Simulation summary

ScY₂Te₂ [P4/mbm] / BEEF-vdW / density of states within about 0.2 eV of the Fermi level 0.969 states/eV per atom
MgW4Ir5 [P4/mmm] / rev-vdW-DF2 / density of states within about 0.2 eV of the Fermi level 0.471 states/eV per atom
Pd3Au4 [Immm], (010) surface, 3.9 Å film / PBEsol / density of states within about 0.2 eV of the Fermi level 0.810 states/eV per atom
GaNiYb [Pnma], (001) surface, 11.0 Å film / HSEsol / density of states within about 0.2 eV of the Fermi level 0.490 states/eV per atom